Computed values

r²SCAN gives ordered Be-for-In substitution (1 per 8 In sites) in InP (space group F-43m, cubic) (neutral In7BeP8 cell of symmetry F-43m, in tension along [111], other stresses relaxed) a Be-P bond length (most elongated bond of this type) under a tensile strain of 20% of 3.867 Å, a Be-P bond length (most elongated bond of this type) under a tensile strain of 20.6% of 3.914 Å, a Be-P bond length (most elongated bond of this type) under a tensile strain of 21.2% of 3.957 Å and a Be-P bond length (most elongated bond of this type) under a tensile strain of 22.5% of 4.054 Å.